First-principles data

Within hybrid DFT (HSE06), Te on Pb's site in rock-salt PbTe (space group Fm-3m) (remark: further charges may be stable) is found to have a zero phonon line (electron capture at charge +2) of 0.60 eV. The V_{O} defect in Al2B2CaO7 (space group R-3c) (site 6a at 0 0 0.25) was studied in r2SCAN with HSE06 band edges (remark: further charges may be stable), where its zero phonon line (electron capture at charge +2) equals 3.30 eV and its relaxation energy (electron capture at charge +2) equals 2.58 eV. Within DD-RSH-CAM, Na on Si's site in diamond cubic Si (space group Fd-3m) is found to have a zero phonon line (electron capture at charge +1) of 0.66 eV, a relaxation energy (electron capture at charge +1) of 0.05 eV, an emission peak if radiative (electron capture at charge +1) of 0.61 eV and an emission width at 300 K (electron capture at charge +1) of 0.12 eV. The Ni_{Ag} defect in AgBaFS (space group P4/nmm) was studied in r2SCAN with HSE06 band edges (remark: further charges may be stable), where its zero phonon line (hole capture at charge 0) equals 1.27 eV, its relaxation energy (hole capture at charge 0) equals 0.84 eV, its mean phonon energy (hole capture at charge 0) equals 15 meV, its lower bound on the Huang Rhys factor (hole capture at charge 0) equals 56.5 and its classical barrier to nonradiative capture (hole capture at charge 0) equals 0.05 eV. The Ni_{Mg} defect in Bi2Mg4O9 (space group P-3c1) (site 4d at 1/3 2/3 0.02) was studied in r2SCAN with HSE06 band edges, where its zero phonon line (hole capture at charge +1) equals 1.44 eV. Within r2SCAN with HSE06 band edges, the Ce_{In} defect in CuAu-type In0.5Ga0.5P (remark: further charges may be stable) is found to have a zero phonon line (electron capture at charge +1) of 1.48 eV, a relaxation energy (electron capture at charge +1) of 0.15 eV, a mean phonon energy (electron capture at charge +1) of 29 meV, an emission peak if radiative (electron capture at charge +1) of 1.33 eV and an emission width at 300 K (electron capture at charge +1) of 0.22 eV. The Co_{Hf} defect in o-HfO2 (space group Pca2_1) was studied in r2SCAN with HSE06 band edges, where its zero phonon line (electron capture at charge -1) equals 3.70 eV, its relaxation energy (electron capture at charge -1) equals 1.09 eV, its mean phonon energy (electron capture at charge -1) equals 64 meV, its lower bound on the Huang Rhys factor (electron capture at charge -1) equals 17.1, its classical barrier to nonradiative capture (electron capture at charge -1) equals 1.55 eV and its emission peak if radiative (electron capture at charge -1) equals 2.60 eV. The Sn_{Bi} defect in Al5Bi3O12 (space group Ia-3d) was studied in r2SCAN with HSE06 band edges, where its zero phonon line (hole capture at charge -1) equals 2.18 eV, its relaxation energy (hole capture at charge -1) equals 1.12 eV, its mean phonon energy (hole capture at charge -1) equals 53 meV, its lower bound on the Huang Rhys factor (hole capture at charge -1) equals 21.2, its classical barrier to nonradiative capture (hole capture at charge -1) equals 0.25 eV and its emission peak if radiative (hole capture at charge -1) equals 1.06 eV. The Co_{W} defect in beta-La2O6W (site 4a at 0.05 0.73 0.82) was studied in r2SCAN with HSE06 band edges (remark: further charges may be stable), where its zero phonon line (electron capture at charge -1) equals 2.69 eV, its relaxation energy (electron capture at charge -1) equals 0.77 eV, its mean phonon energy (electron capture at charge -1) equals 65 meV, its lower bound on the Huang Rhys factor (electron capture at charge -1) equals 11.8, its classical barrier to nonradiative capture (electron capture at charge -1) equals 1.20 eV and its emission peak if radiative (electron capture at charge -1) equals 1.92 eV. Within r2SCAN with HSE06 band edges, the Pd_{Na} defect in Na2O7P2Pd (space group C2/c) (remark: further charges may be stable) is found to have a zero phonon line (electron capture at charge +1) of 2.14 eV. The Mg_{Tm} defect in double perovskite Ba2NbO6Tm was studied in r2SCAN with HSE06 band edges (remark: further charges may be stable), where its zero phonon line (electron capture at charge 0) equals 3.70 eV, its relaxation energy (electron capture at charge 0) equals 1.24 eV, its mean phonon energy (electron capture at charge 0) equals 47 meV, its lower bound on the Huang Rhys factor (electron capture at charge 0) equals 26.3, its classical barrier to nonradiative capture (electron capture at charge 0) equals 1.21 eV and its emission peak if radiative (electron capture at charge 0) equals 2.45 eV. The O_{i} defect in pectolite (Ca2HNaO9Si3) was studied in r2SCAN with HSE06 band edges, where its zero phonon line (electron capture at charge -1) equals 3.67 eV, its relaxation energy (electron capture at charge -1) equals 2.46 eV, its mean phonon energy (electron capture at charge -1) equals 89 meV, its lower bound on the Huang Rhys factor (electron capture at charge -1) equals 27.6, its classical barrier to nonradiative capture (electron capture at charge -1) equals 0.15 eV and its emission peak if radiative (electron capture at charge -1) equals 1.21 eV.